First-principles data

At the HISS+SOC level, RaSnF₆(112̄0) in R3̄ (3.8 Å thick layer) shows an E_vac − E_VBM of 11.40 eV.

At the LDA level, Sc₂S₃(001) in Fddd (21.8 Å thick layer) shows an E_vac − E_VBM of 5.62 eV.

At the SOGGA level, NaYTl₂Cl₆(112̄0) in R3̄ (15.0 Å thick layer) shows an E_vac − E_VBM of 6.83 eV.

At the HSE06+D3(BJ) level, a free-standing 2D crystal of GeSbTe in Pnna (1 ML) shows an E_vac − E_VBM of 5.46 eV.